{"formula": "K5ThF9", "sg": "Cmc21", "xc": "r2SCAN meta-GGA", "CBM effective mass [m_0]": 0.61}
{"formula": "Zr5CS5", "sg": "C2/m", "xc": "r2SCAN meta-GGA", "bulk modulus [GPa]": 106}
{"formula": "HfMnGe", "sg": "P-62m", "xc": "r2SCAN meta-GGA", "hafnium 5d density of states at the Fermi energy per eV per hafnium atom": 0.48, "manganese 3d density of states at the Fermi energy per eV per manganese atom": 0.45, "germanium 4s density of states at the Fermi energy per eV per germanium atom": 0.009, "germanium 4p density of states at the Fermi energy per eV per germanium atom": 0.17}
{"formula": "AgMn2GeTe4", "sg": "I-42m", "xc": "r2SCAN+rVV10", "mean Bader charge on silver atoms [e]": 0.15, "mean Bader charge on manganese atoms [e]": 0.94, "mean Bader charge on germanium atoms [e]": 0.46, "mean Bader charge on tellurium atoms [e]": -0.62}
{"formula": "Bi2F7", "sg": "P21/m", "xc": "r2SCAN+rVV10", "Bi 6s electron count per atom (filled states)": 1.6, "occupied Bi 6s band center relative to the valence band maximum [eV]": -7.24, "Bi 6p electron count per atom (filled states)": 0.9, "occupied Bi 6p band center relative to the valence band maximum [eV]": -3.85, "F 2p electron count per atom (filled states)": 5.6, "occupied F 2p band center relative to the valence band maximum [eV]": -2.64}
{"formula": "Mg3B7O13S", "sg": "I-4c2", "xc": "r2SCAN shifted to the HSE06 gap", "ordinary refractive index at 589 nm": 1.82, "nc(589 nm)": 1.79}
{"formula": "Eu(OH)Br", "sg": "C2/m", "xc": "r2SCAN meta-GGA", "net spin moment [μB/atom]": 1.75}
{"formula": "YZrFe2Ge2C", "sg": "Cm", "xc": "r2SCAN meta-GGA", "bulk modulus [GPa]": 130}
{"formula": "Cu9Ta16O48", "sg": "Fmmm", "xc": "r2SCAN meta-GGA", "E_form [eV per atom]": -2.54}
{"formula": "Sr3Al2Ge4", "sg": "C2/m", "xc": "r2SCAN meta-GGA", "bulk modulus [GPa]": 52}
{"formula": "Y3RuAl3Sn2", "sg": "P-62m", "xc": "r2SCAN meta-GGA", "wavelength of the reflectance dip [nm]": 550, "dip reflectivity R_dip [%]": 44}
{"formula": "BaMgPt2Zn", "sg": "I-4m2", "xc": "r2SCAN meta-GGA", "average Bader volume of Ba [Å^3]": 24.6, "average Bader volume of Mg [Å^3]": 6.4, "average Bader volume of Pt [Å^3]": 30.5, "average Bader volume of Zn [Å^3]": 16.2}
{"formula": "RhGaGe", "sg": "Ima2", "xc": "r2SCAN meta-GGA", "elastic tensor component C11 [GPa]": 250, "elastic tensor component C12 [GPa]": 101, "elastic tensor component C13 [GPa]": 92.3, "elastic tensor component C22 [GPa]": 207, "elastic tensor component C23 [GPa]": 127, "elastic tensor component C33 [GPa]": 216}
{"formula": "Ta2VFe3", "sg": "P63/mmc", "xc": "r2SCAN meta-GGA", "d(log moment)/d(log volume)": 1.39, "bulk modulus B [GPa]": 203}
{"formula": "RbAgSn2Br6", "sg": "R3", "xc": "r2SCAN+rVV10", "E_form [eV per atom]": -0.94}
{"formula": "KPdAlF6", "sg": "P312", "xc": "r2SCAN meta-GGA", "Weiss constant θ [K]": -2.8}
{"formula": "Sc5MgAu4", "sg": "P4/mmm", "xc": "r2SCAN meta-GGA", "ε2^inter(3 eV)": 6.9, "ε2^inter(5 eV)": 7.5}
{"formula": "Sc4N2Se3", "sg": "C2/m", "xc": "r2SCAN meta-GGA", "E_above_hull [meV/atom]": 75, "E_coh [eV per atom]": 5.68, "mass per unit volume [g/cm³]": 4.30}
{"formula": "TiBi", "sg": "P4/nmm", "xc": "r2SCAN+rVV10", "DOS(EF) [per eV per atom]": 0.67}
{"formula": "Y4AlSn3", "sg": "Pmm2", "xc": "r2SCAN meta-GGA", "average imaginary part of the interband relative permittivity (800–2500 nm)": 19}
{"formula": "PtCuAu", "sg": "I4mm", "xc": "r2SCAN meta-GGA", "average imaginary part of the interband relative permittivity (800–2500 nm)": 23}
{"formula": "Li2AgLaBr6", "sg": "R3", "xc": "r2SCAN+rVV10", "ΔE(VB1–VB2) [eV]": 0.02}
{"formula": "Ag6Ga3Al2", "sg": "R-3m", "xc": "r2SCAN meta-GGA", "shear modulus G [GPa]": 17.3, "Young's modulus [GPa]": 48.8, "negative ratio of transverse to axial strain": 0.41, "mass per unit volume [g/cm³]": 8.18, "bulk modulus B [GPa]": 93.2, "universal anisotropy": 3.7}
{"formula": "Sr3TaN3", "sg": "P63/m", "xc": "r2SCAN meta-GGA", "in-plane (ab) electron effective mass [m_0]": 3.2, "electron effective mass along c [m_0]": 0.71}
{"formula": "Y6CuSe5", "sg": "C2/m", "xc": "r2SCAN meta-GGA", "E_form [eV per atom]": -1.76}
{"formula": "ordered Hf0.5Zr1.5Si", "sg": "Fmm2", "xc": "r2SCAN meta-GGA", "450 nm reflectance [%]": 49, "550 nm reflectance [%]": 50, "633 nm reflectance [%]": 52, "650 nm reflectance [%]": 52}
{"formula": "Nb2WFe", "sg": "P4/mmm", "xc": "r2SCAN meta-GGA", "ε2^inter(0.5 eV)": 61, "ε2^inter(0.75 eV)": 41, "ε2^inter(1 eV)": 38, "ε2^inter(1.25 eV)": 35, "ε2^inter(1.5 eV)": 27, "ε2^inter(2 eV)": 29}
{"formula": "Sr4PdO6", "sg": "R-3c", "xc": "r2SCAN shifted to the HSE06 gap", "ordinary refractive index at 589 nm": 2.19, "nc(589 nm)": 2.22}
{"formula": "NaFe2I2Br6", "sg": "P-1", "xc": "r2SCAN+U+rVV10", "VB1–VB2 splitting in the spin channel of the VBM [eV]": 0.34}
{"formula": "Al(IO3)3", "sg": "P63", "xc": "r2SCAN meta-GGA", "hole effective mass mh* in the (001) plane [m_0]": 24, "m*h,∥c [m_0]": 4.8}
{"formula": "ZrTi2ZnN", "sg": "P4/mmm", "xc": "r2SCAN meta-GGA", "E_form [eV per atom]": -0.95}
{"formula": "Sc3GaAl2", "sg": "P4/mmm", "xc": "r2SCAN meta-GGA", "mean atomic volume [Å3/atom]": 19.0}